DFT results

compound & space group & functional & remark & energy of mixing from Ge2BiSbTe5 and Ge2BiSbSe5 in the Cm structure [meV/atom] \\
\hline
Ge2BiSbTe4Se & Cm & SevenNet-0 (machine-learned potential) & doubtful: the cell and its end members may not have kept one structure & -2.855 \\
monoclinic Ge$_{2}$BiSbTeSe$_{4}$ & Cm & PBEsol & doubtful: it includes the strain energy of another functional's geometry & 12.24 \\
monoclinic Ge$_{2}$BiSbTe$_{2}$Se$_{3}$ & Cm & PBEsol & doubtful: the cell and its end members may not have kept one structure & 0.488 \\